Calculated properties

Task: estimate the r²SCAN result for tantalum disilicide (Fddd).
Answer: net magnetic moment 0.00 μB/atom

Task: estimate the HSE06+D3 result for wurtzite beryllium telluride (P6_3mc).
Answer: net magnetic moment 0.00 μB/atom

Q: What does r2SCAN+rVV10 give for Hf3W5Se10Cl6F6 (Amm2)?
A: The net magnetic moment is 0.00 μB/atom.

Task: estimate the r²SCAN result for BaRuRhGe2 (I-4m2).
Answer: net magnetic moment 0.00 μB/atom

Q: What does r²SCAN give for TiRh3Al2 (C2/m)?
A: The net magnetic moment is 0.00 μB/atom.

Q: What does r²SCAN give for MnNi2ZnN (P4/mmm)?
A: The net magnetic moment is 0.00 μB/atom.

Q: What does r²SCAN give for Mo5InB5 (Cmcm)?
A: The net magnetic moment is 0.00 μB/atom.

Task: estimate the r2SCAN+rVV10 result for CdCO2I2 (P-1).
Answer: net magnetic moment 0.00 μB/atom